Computed values

## VNi4Ga (#2)
BEEF-vdW results
average volume per atom: 12 Å^3/atom